Formula & Symmetry & Case & Method & Remark & Result & measured \\
\hline
Mn2CoO6 & C2/m & nanosheet, 2 layers thick & r2SCAN+D3(BJ) & not the ground state & average nearest-neighbor distance 1.879 Å; thickness d from the bottommost to the topmost atom 6.407 Å; mean interlayer spacing ⟨d⟩ 4.505 Å & - \\
Zr3CAs & Cmcm & P substituting for As, 1 in 6 & optPBE-vdW & doubtful: it includes the strain energy of another functional's geometry & ΔE_sub -0.43 eV & - \\
Sn3S4Se2 & C2/m & sheet, 2 layers & r2SCAN+D3(BJ) & - & average nearest-neighbor distance 2.593 Å; thickness d from the bottommost to the topmost atom 9.368 Å; mean interlayer spacing ⟨d⟩ 6.099 Å & - \\
PtRh2CoAl4 & C2/m & - & DFT-PBEsol & - & theoretical band gap E_g 0.00 eV & - \\
ScMoB2 & Amm2 & - & DFT-PBEsol & - & ΔE_f -0.64 eV per atom & - \\
rhombohedral Sb2Te3 & R-3m & Nb substituting for Sb, 1 in 14 & r2SCAN0 & doubtful & theoretical largest eigenvalue gap in the neighborhood of the Fermi level 1.232 eV; theoretical energy gap between occupied and unoccupied states 1.232 eV & undoped Sb2Te3 (rhombohedral, R-3m): band gap 0.3 eV \\
palladium monotelluride & - & (11-20) thin film, thickness ≈ 10 Å & TM & - & average DOS within approximately ±0.2 eV of the Fermi level 0.578 states/eV per atom & - \\
Ba6Pd2Zn & P-31m & - & DFT-HSE06 & - & theoretical band gap E_g 0.00 eV & - \\